DFT results

At the r2SCAN+rVV10 level, the In<sub>2</sub>Te<sub>8</sub>Zn<sub>5</sub>(100) surface in I-4m2 shows a specific surface energy of 0.40 J/m2.

According to r²SCAN, the (101) surface of In2VO5 in Pnma has a specific surface energy of 0.84 J/m2.

At the r²SCAN level, the AsPdSb(201) surface in P2<sub>1</sub>3 shows a specific surface energy of 0.95 J/m2.

At the r²SCAN level, the (012) surface of CaIrIn4 in Pmma shows a specific surface energy of 0.90 J/m2.

At the r²SCAN level, the (211) surface of A15 Mo3Os in Pm-3n shows a specific surface energy of 3.20 J/m2.

According to r2SCAN+rVV10, the (103) surface of ScSbS3 in Pnma has a specific surface energy of 0.37 J/m2.

According to r²SCAN, the InLa<sub>2</sub>Te(10-14) surface in R-3m has a specific surface energy of 0.51 J/m2.

At the r²SCAN level, the (110) surface of Al2CS in I-42d shows a specific surface energy of 1.63 J/m2.

According to r²SCAN, the AsLiSr(013) surface in Pnma has a specific surface energy of 0.76 J/m2.

According to r²SCAN, the NiRh<sub>3</sub>(30-31) surface in P6<sub>3</sub>/mmc has a specific surface energy of 2.31 J/m2.

At the r²SCAN level, the Ag<sub>3</sub>Ba<sub>2</sub>InSn<sub>4</sub>(101) surface in C2 shows a specific surface energy of 0.56 J/m2.

According to r²SCAN, the Bi<sub>3</sub>CuTi<sub>5</sub>(21-30) surface in P6<sub>3</sub>/mcm has a specific surface energy of 1.17 J/m2.

According to r2SCAN+U, the columbite-type NiO<sub>6</sub>V<sub>2</sub>(111) surface has a specific surface energy of 0.81 J/m2.

According to r2SCAN+rVV10, the CdO<sub>3</sub>Se(010) surface in Pnma has a specific surface energy of 0.67 J/m2.

According to r2SCAN+rVV10, the In<sub>4</sub>SSe<sub>3</sub>(11-20) surface in R3m has a specific surface energy of 0.89 J/m2.

At the r²SCAN level, the (011) surface of Y3Pt4Ge6 in P21/m shows a specific surface energy of 1.15 J/m2.

According to r²SCAN, the Cd<sub>2</sub>GeP<sub>4</sub>Sn(001) surface in I-4 has a specific surface energy of 0.78 J/m2.

At the r2SCAN+U level, the Mg<sub>7</sub>NiO<sub>8</sub>(201) surface in P4/mmm shows a specific surface energy of 1.49 J/m2.

At the r²SCAN level, the Ag<sub>3</sub>HfNaTe<sub>4</sub>(100) surface in P-43m shows a specific surface energy of 0.28 J/m2.

At the r²SCAN level, the HoP<sub>2</sub>Rh<sub>2</sub>(112) surface in P4/nmm shows a specific surface energy of 0.99 J/m2.

At the r²SCAN level, the CdCs<sub>2</sub>SnTe<sub>4</sub>(110) surface in I-42m (remark: may be polar) shows a specific surface energy of 0.54 J/m2.

According to r2SCAN+rVV10, the beta-As<sub>2</sub>BaZn<sub>2</sub>(105) surface has a specific surface energy of 0.70 J/m2.

According to r²SCAN, the AuLi<sub>4</sub>Mg(10-11) surface in P6/mmm has a specific surface energy of 0.61 J/m2.

At the r²SCAN level, the NaMg(SO<sub>4</sub>)F·2H<sub>2</sub>O(100) surface in P2<sub>1</sub>/m shows a specific surface energy of 0.32 J/m2.